Task: estimate the r²SCAN+U+rVV10 result for SrPb3Fe4O4(BO3)4 in No. 6.
Answer: density ρ 6.05 g cm⁻³ and energy relative to competing phases 17 meV/atom

Task: estimate the r2SCAN meta-GGA result for Zn3In2O4 in No. 164.
Answer: density ρ 6.29 g cm⁻³, energy relative to competing phases 44 meV/atom, energy of cohesion 3.68 eV/atom and electronic DOS g(EF) 0.07 per eV per atom

Q: What does r2SCAN meta-GGA give for PdRu2O4 in No. 46?
A: The density ρ is 7.80 g cm⁻³, the energy relative to competing phases is 318 meV/atom, the energy of cohesion is 4.71 eV/atom and the electronic DOS g(EF) is 0.39 per eV per atom.

Task: estimate the r²SCAN+rVV10 result for YNbPd2Se5 in P1.
Answer: density ρ 6.41 g cm⁻³, energy relative to competing phases 81 meV/atom, energy of cohesion 4.74 eV/atom and electronic DOS g(EF) 0.19 per eV per atom

Q: What does r2SCAN meta-GGA give for NiInGe in No. 166?
A: The density ρ is 7.90 g cm⁻³, the energy of cohesion is 3.80 eV/atom and the electronic DOS g(EF) is 0.338 per eV per atom.

Task: estimate the r²SCAN+U result for YMnO2(BO3) in No. 158.
Answer: density ρ 4.47 g cm⁻³ and energy relative to competing phases 57 meV/atom

Q: What does r2SCAN meta-GGA give for Ca2RhSi in No. 14?
A: The density ρ is 3.80 g cm⁻³, the energy relative to competing phases is 52 meV/atom, the energy of cohesion is 4.22 eV/atom and the electronic DOS g(EF) is 0.47 per eV per atom.

Q: What does r2SCAN meta-GGA give for Sr2La2O5 in No. 11?
A: The density ρ is 5.71 g cm⁻³ and the energy of cohesion is 6.16 eV/atom.

Task: estimate the r2SCAN meta-GGA result for Ca3IrO5 in P4/mmm.
Answer: density ρ 5.29 g cm⁻³, energy relative to competing phases 319 meV/atom, energy of cohesion 5.24 eV/atom and electronic DOS g(EF) 0.08 per eV per atom

Task: estimate the r2SCAN meta-GGA result for VCu2Zn in No. 83.
Answer: density ρ 8.05 g cm⁻³, energy relative to competing phases 56 meV/atom, energy of cohesion 3.49 eV/atom and electronic DOS g(EF) 0.47 per eV per atom

Task: estimate the r²SCAN+U+rVV10 result for Bi2Fe2O5 in No. 64.
Answer: density ρ 7.88 g cm⁻³ and energy relative to competing phases 76 meV/atom

Q: What does r²SCAN+rVV10 give for In2TeSe2 in No. 109?
A: The density ρ is 5.04 g cm⁻³, the energy relative to competing phases is 8 meV/atom and the energy of cohesion is 3.20 eV/atom.

Q: What does r2SCAN meta-GGA give for Li6O2(O2) in No. 10?
A: The density ρ is 2.11 g cm⁻³, the energy relative to competing phases is 35 meV/atom and the energy of cohesion is 3.85 eV/atom.

Q: What does r²SCAN+U give for HgNi5O6 in No. 166?
A: The density ρ is 7.97 g cm⁻³ and the energy relative to competing phases is 20 meV/atom.

Experimentally, RbAu (CsCl type, Pm-3m) has a density of 6.78 g/cm³.
Q: What does r2SCAN meta-GGA give for rubidium auride in No. 218?
A: The density ρ is 6.45 g cm⁻³, the energy relative to competing phases is 13 meV/atom and the energy of cohesion is 2.39 eV/atom.

Task: estimate the r2SCAN meta-GGA result for Cu2Mo2O5 in No. 51.
Answer: density ρ 5.73 g cm⁻³, energy relative to competing phases 88 meV/atom, energy of cohesion 5.25 eV/atom and electronic DOS g(EF) 0.21 per eV per atom